First-principles data

CuAu-ordered InGaSb2 by LDA → ΔH_mix relative to GaSb (F-43m) and InSb (F-43m) 14.18 meV atom⁻¹